First-principles data

PBE0-D3(BJ)/SMD//B3LYP-D4 run on water-induced Si–O bond rupture facilitated by aqueous NH₃ in the organosilicate low-k model compound Si(OSiH₃)₂(CH₃)-OSiH₃, explicit solvation by 3 further H2O, 1 mol dm⁻³ etchant, by an associative mechanism (remark: this method missed its lab check; the change with temperature is unreliable) finished: log10 k (Eyring, per bond, k in s⁻¹, 80 °C, 1 M etchant) = -0.1
r²SCAN-D4/SMD//B3LYP-D4 run on cleavage of the Ge–Si bond by aqueous OH⁻ in the Ge(SiH₃)F₂-SiH₃ cluster model of SiGe, explicit solvation by 3 further H2O, 1 mol dm⁻³ etchant, by an associative mechanism (remark: this method missed its lab check; the change with temperature is unreliable; ωB97M-V's barriers for Ge and SiGe are far above those from measured etch rates) finished: log10 k (Eyring, per bond, k in s⁻¹, 80 °C, 1 M etchant) = -3.2
LC-ωPBE-D3(BJ)/SMD//B3LYP-D4 run on aqueous scission of the germanium–oxygen bond in Ge(OH)₃-OGeH₃ (a molecular model for GeO₂) by HF in the presence of H₃O⁺, 1 M pre-complexed etchant, +3 explicit H2O, associative route (remark: this method missed its lab check; the change with temperature is unreliable) finished: log10 of the per-bond transition state theory rate in s⁻¹ at 80 °C with 1 M preformed etchant complex = 4.9
PBE0-D3(BJ)/SMD//B3LYP-D4 run on solution-phase Si-Si bond oxidation of Si(OH)₃-SiH₃ (Si cluster model, oxidizer: H₂O₂, solvent: water), multistep oxidation in 1 M etchant with 4 extra explicit solvent waters (remark: this method missed its lab check; the change with temperature is unreliable) finished: log10 k (Eyring, per bond, k in s⁻¹, 80 °C, 1 M etchant) = -0.7
PBE0-D3(BJ)/SMD//B3LYP-D4 run on Si(OSiH₃)₂(OH)–OSiH₃ + H2O (aqueous Si–O cleavage, SiO₂ cluster model), associative pathway in pure water, 3 extra explicit H2O (remark: this method missed its lab check; the change with temperature is unreliable) finished: log10 k (Eyring, per bond, k in s⁻¹, 80 °C, pure water) = -0.6, log10 k (Eyring, per bond, k in s⁻¹, 160 °C, pure water) = 0.0
ωB97M-V/C-PCM//B3LYP-D4 run on Ge-O bond breaking by H₃PO₄(aq) in GeO₂ modeled as a Ge(OH)F₂-OGe(OH)₃ cluster, explicit solvation by 3 further H2O, 1 mol dm⁻³ etchant, by an associative mechanism (remark: this method missed its lab check; the change with temperature is unreliable) finished: log10 k (Eyring, per bond, k in s⁻¹, 80 °C, 1 M etchant) = 6.7, log10 k (Eyring, per bond, k in s⁻¹, 160 °C, 1 M etchant) = 7.5
LC-ωPBE-D3(BJ)/SMD//B3LYP-D4 run on the aqueous cleavage of the Ge-Si bond of Ge(SiH3)(OH)2-SiH3 (a cluster model of SiGe) by F⁻, 2 further explicit waters, etchant at 1 mol/L, associative path (remark: this method missed its lab check; the change with temperature is unreliable; ωB97M-V's barriers for Ge and SiGe are far above those from measured etch rates) finished: log10 k (Eyring, per bond, k in s⁻¹, 80 °C, 1 M etchant) = -7.2
PBE0-D3(BJ)/SMD//B3LYP-D4 run on Si-Si bond scission by HF₂⁻(aq) in Si(OSiH₃)₂(SiH₃)-SiH₃ (a molecular model of Si under native oxide), explicit solvation by 3 further H2O, 1 mol dm⁻³ etchant, by an associative mechanism (remark: this method missed its lab check; the change with temperature is unreliable; B3LYP-D4 and ωB97M-V disagree, so the saddle may be misplaced) finished: log10 k (Eyring, per bond, k in s⁻¹, 80 °C, 1 M etchant) = 1.3
r²SCAN-D4/SMD//B3LYP-D4 run on rupture of the Si–N linkage upon OH⁻ attack on Si(NH₂)₃–NHSiF₃ (a molecular model of silicon nitride) in aqueous media, explicit solvation by 3 further H2O, 1 mol dm⁻³ etchant, by an associative mechanism (remark: this method missed its lab check; the change with temperature is unreliable; ωB97M-V's Si-N barriers are far below those from measured etch rates) finished: log10 k (Eyring, per bond, k in s⁻¹, 80 °C, 1 M etchant) = 1.9
PBE0-D3(BJ)/SMD//B3LYP-D4 run on Si–O bond cleavage in Si(OSiH₃)₂F-OSiH₃ (SiO₂ cluster model) by HO₂⁻ in aqueous solution with the anion's O–O bond left intact, explicit solvation by 3 further H2O, 1 mol dm⁻³ etchant, by an associative mechanism (remark: this method missed its lab check; the change with temperature is unreliable) finished: log10 k (Eyring, per bond, k in s⁻¹, 80 °C, 1 M etchant) = 3.2
PBE0-D3(BJ)/SMD//B3LYP-D4 run on the aqueous cleavage of the Si-O bond of Si(CH3)(OH)2-OSiH3 (a cluster model of a low-k organosilicate) by OH⁻ with N(CH3)4⁺, 3 further explicit waters, etchant at 1 mol/L, its parts already together, associative path (remark: this method missed its lab check; the change with temperature is unreliable) finished: log10 of the per-bond transition state theory rate in s⁻¹ at 80 °C with 1 M preformed etchant complex = 2.8
r²SCAN-D4/SMD//B3LYP-D4 run on hydrolytic Si–O bond scission by H₃O⁺ in aqueous acid for silicon oxynitride modeled as the Si(NH₂)₂(OH)-OSiH₃ cluster, explicit solvation by 3 further H2O, 1 mol dm⁻³ etchant, by an associative mechanism (remark: this method missed its lab check; the change with temperature is unreliable; probably overstates the barrier, as another protonated group would leave first) finished: log10 k (Eyring, per bond, k in s⁻¹, 80 °C, 1 M etchant) = 4.1, log10 k (Eyring, per bond, k in s⁻¹, 160 °C, 1 M etchant) = 5.6
r²SCAN-D4/SMD//B3LYP-D4 run on cleavage of the Si–O bond in Si(CH₃)₂F-OSiH₃, a molecular model of low-k organosilicate glass, by aqueous HF, explicit solvation by 3 further H2O, 1 mol dm⁻³ etchant, by an associative mechanism (remark: this method missed its lab check; the change with temperature is unreliable) finished: log10 k (Eyring, per bond, k in s⁻¹, 80 °C, 1 M etchant) = 1.9
DLPNO-CCSD(T)/CBS//B3LYP-D4 plus ωB97M-V/SMD solvation run on the aqueous oxidation of the Si-B bond of SiH2(OH)-BH3⁻ (a cluster model of boron-doped silicon) by HO2⁻, 3 further explicit waters, etchant at 1 mol/L, one-step oxidation (remark: this method missed its lab check; the change with temperature is unreliable; continuum solvation is poor at so high a charge) finished: log10 k (Eyring, per bond, k in s⁻¹, 80 °C, 1 M etchant) = 0.2
LC-ωPBE-D3(BJ)/SMD//B3LYP-D4 run on F⁻-assisted hydrolysis of the Si–Ge bond in Si(GeH₃)(OH)₂-GeH₃ (SiGe cluster model) in aqueous solution, 3 additional explicit water molecules, 1 M etchant, direct pathway without adduct formation (remark: this method missed its lab check; the change with temperature is unreliable; ωB97M-V's barriers for Ge and SiGe are far above those from measured etch rates) finished: log10 k (Eyring, per bond, k in s⁻¹, 80 °C, 1 M etchant) = -0.4
DLPNO-CCSD(T)/CBS//B3LYP-D4 plus ωB97M-V/SMD solvation run on oxidation of the Si–Si bond in the silicon cluster model SiH(SiH₃)(OH)-SiH₃ by HO₂⁻ in aqueous solution, multistep oxidation in 1 M etchant with 3 extra explicit solvent waters (remark: this method missed its lab check; the change with temperature is unreliable) finished: log10 k (Eyring, per bond, k in s⁻¹, 80 °C, 1 M etchant) = 7.7
DLPNO-CCSD(T)/CBS//B3LYP-D4 plus ωB97M-V/SMD solvation run on reaction SiH(SiH₃)(OH)-SiH₃ + H₃PO₄ (Si-Si cleavage, aqueous, Si cluster model), 3 additional explicit water molecules, 1 M etchant, direct pathway without adduct formation (remark: this method missed its lab check; the change with temperature is unreliable) finished: log10 k (Eyring, per bond, k in s⁻¹, 80 °C, 1 M etchant) = -7.1, log10 k (Eyring, per bond, k in s⁻¹, 160 °C, 1 M etchant) = -5.4
ωB97M-V/C-PCM//B3LYP-D4 run on oxidative attack by H₂O₂ on the Si–H bond of Si(OH)₂F-H in water, multistep oxidation in 1 M etchant with 3 extra explicit solvent waters (remark: this method missed its lab check; the change with temperature is unreliable) finished: log10 k (Eyring, per bond, k in s⁻¹, 80 °C, 1 M etchant) = -4.3
PBE0-D3(BJ)/SMD//B3LYP-D4 run on aqueous cleavage of the Si-O bond of Si(OH)2-O in the ring Si(OH)2O(SiH2O) (a cluster model of strained SiO2) by F⁻, explicit solvation by 3 further H2O, 1 mol dm⁻³ etchant, by an associative mechanism (remark: this method missed its lab check; the change with temperature is unreliable) finished: log10 k (Eyring, per bond, k in s⁻¹, 80 °C, 1 M etchant) = 7.4
LC-ωPBE-D3(BJ)/SMD//B3LYP-D4 run on acid hydrolysis of the B-O bond in B(OH)₂-OSi(OH)₃ (a borosilicate glass cluster model) with H₃O⁺ in aqueous solution, 1 further explicit water, etchant at 1 mol/L, associative path (remark: this method missed its lab check; the change with temperature is unreliable; with so few waters the separated reactants lie too high, so the etchant seems too reactive) finished: log10 k (Eyring, per bond, k in s⁻¹, 80 °C, 1 M etchant) = 0.5, log10 k (Eyring, per bond, k in s⁻¹, 160 °C, 1 M etchant) = 1.3
ωB97M-V/C-PCM//B3LYP-D4 run on Si–O bond cleavage in Si(OSiH₃)₂F-OSiH₃ (SiO₂ cluster model) by HF₂⁻ and NH₄⁺ in aqueous solution, 1 M pre-complexed etchant, +3 explicit H2O, associative route (remark: this method missed its lab check; the change with temperature is unreliable) finished: log10 of the per-bond transition state theory rate in s⁻¹ at 80 °C with 1 M preformed etchant complex = 2.2
PBE0-D3(BJ)/SMD//B3LYP-D4 run on the aqueous cleavage of the Si-C bond of Si(OSiH3)3-CH3 (a cluster model of a low-k organosilicate) by water, 3 further explicit waters, in pure water, associative path (remark: this method missed its lab check; the change with temperature is unreliable) finished: log10 k (Eyring, per bond, k in s⁻¹, 80 °C, pure water) = -18.4, log10 k (Eyring, per bond, k in s⁻¹, 160 °C, pure water) = -14.5
r²SCAN-D4/SMD//B3LYP-D4 run on the aqueous cleavage of the Hf-N bond of Hf(NH2)3-NHHf(NH2)3 (a cluster model of a nitrogen-rich nitride of Hf) by F⁻, 3 further explicit waters, etchant at 1 mol/L, a path on which the metal first binds the new group (remark: this method missed its lab check; the change with temperature is unreliable; the metal has fewer neighbors than in many solids, so may react far more easily than its film; the metal may hold too few waters; ωB97M-V's barriers on metals are below measured ones; forms with a further bridge, which can be much lower, were left out) finished: log10 k (Eyring, per bond, k in s⁻¹, 80 °C, 1 M etchant) = 7.9
ωB97M-V/C-PCM//B3LYP-D4 run on Ge-H scission by H2O (aq., GeH(SiH₃)₂-H cluster for SiGe), neat H₂O, direct path not via an adduct, 3 added explicit H₂O (remark: this method missed its lab check; the change with temperature is unreliable; ωB97M-V's barriers for Ge and SiGe are far above those from measured etch rates) finished: log10 k (Eyring, per bond, k in s⁻¹, 80 °C, pure water) = -18.2, log10 k (Eyring, per bond, k in s⁻¹, 160 °C, pure water) = -14.0
PBE0-D3(BJ)/SMD//B3LYP-D4 run on hydrolytic Si–N scission by H₃O⁺(aq) in SiH₂(NH₂)-NHSiH₃ (H-rich nitride/polysilazane cluster model), explicit solvation by 3 further H2O, 1 mol dm⁻³ etchant, by an associative mechanism (remark: this method missed its lab check; the change with temperature is unreliable; probably overstates the barrier, as another protonated group would leave first; rough, as its top isn't a saddle; ωB97M-V's Si-N barriers are far below those from measured etch rates) finished: log10 k (Eyring, per bond, k in s⁻¹, 80 °C, 1 M etchant) = 9.3, log10 k (Eyring, per bond, k in s⁻¹, 160 °C, 1 M etchant) = 10.2
ωB97M-V/C-PCM//B3LYP-D4 run on aqueous cleavage of the Al-N bond of Al(OH)2(H2O)-NHAl(OH)2(H2O) (a cluster model of AlN) by NH2OH (by its O), plus 3 explicit H2O, etchant conc. 1 M, route beginning with attachment of the incoming group to the metal (remark: this method missed its lab check; the change with temperature is unreliable; the metal has fewer neighbors than in many solids, so may react far more easily than its film; the metal may hold too few waters; ωB97M-V's barriers on metals are below measured ones; forms with a further bridge, which can be much lower, were left out) finished: log10 k (Eyring, per bond, k in s⁻¹, 80 °C, 1 M etchant) = 4.8
PBE0-D3(BJ)/SMD//B3LYP-D4 run on splitting of the Si–N linkage of Si(NHSiH₃)₂F-NHSiH₃ (a molecular model of silicon nitride) by a pair of HF molecules in aqueous media, 1 M pre-complexed etchant, +3 explicit H2O, associative route (remark: this method missed its lab check; the change with temperature is unreliable; ωB97M-V's Si-N barriers are far below those from measured etch rates) finished: log10 of the per-bond transition state theory rate in s⁻¹ at 80 °C with 1 M preformed etchant complex = 3.7
ωB97M-V/C-PCM//B3LYP-D4 run on F⁻-induced Si–Sn bond scission in the SiGeSn model cluster SiH₃-SnH₃ in water, explicit solvation by 3 further H2O, 1 mol dm⁻³ etchant, by an associative mechanism (remark: this method missed its lab check; the change with temperature is unreliable) finished: log10 k (Eyring, per bond, k in s⁻¹, 80 °C, 1 M etchant) = 4.1
ωB97M-V/C-PCM//B3LYP-D4 run on aqueous Ge-H bond hydrolysis in Ge(GeH₃)₂F-H (a Ge model cluster), associative pathway in pure water, 3 extra explicit H2O (remark: this method missed its lab check; the change with temperature is unreliable; ωB97M-V's barriers for Ge and SiGe are far above those from measured etch rates) finished: log10 k (Eyring, per bond, k in s⁻¹, 80 °C, pure water) = -10.5, log10 k (Eyring, per bond, k in s⁻¹, 160 °C, pure water) = -7.8
r²SCAN-D4/SMD//B3LYP-D4 run on splitting in aqueous solution, by the F⁻ anion with the NH₄⁺ cation, of the Si–N bond in the SiF₃-N(SiH₃)₂ cluster used to model silicon nitride, 1 M pre-complexed etchant, +3 explicit H2O, associative route (remark: this method missed its lab check; the change with temperature is unreliable; ωB97M-V's Si-N barriers are far below those from measured etch rates) finished: log10 of the per-bond transition state theory rate in s⁻¹ at 80 °C with 1 M preformed etchant complex = 7.1
r²SCAN-D4/SMD//B3LYP-D4 run on aqueous cleavage of the Si-Cl bond of Si(OSiH3)2(OH)-Cl (a cluster model of SiO2 with leftover Cl) by HF, explicit solvation by 3 further H2O, 1 mol dm⁻³ etchant, by an associative mechanism (remark: this method missed its lab check; the change with temperature is unreliable) finished: log10 k (Eyring, per bond, k in s⁻¹, 80 °C, 1 M etchant) = 5.3
LC-ωPBE-D3(BJ)/SMD//B3LYP-D4 run on Al-O bond breaking by HCl(aq) in Al₂O₃ modeled as an Al(OH)F(H₂O)-OAl(OH)₂(H₂O) cluster, 3 more waters included explicitly, 1 mol dm⁻³ etchant with its components already associated, metal first takes up the new ligand (remark: this method missed its lab check; the change with temperature is unreliable; the metal has fewer neighbors than in many solids, so may react far more easily than its film; the metal may hold too few waters; ωB97M-V's barriers on metals are below measured ones; forms with a further bridge, which can be much lower, were left out) finished: log10 of the per-bond transition state theory rate in s⁻¹ at 80 °C with 1 M preformed etchant complex = 2.3